Calculated properties

[r2SCAN+rVV10] Cs₃LiTh₃Te₈ (R-3m): formation energy from the elements = -1.39 eV per atom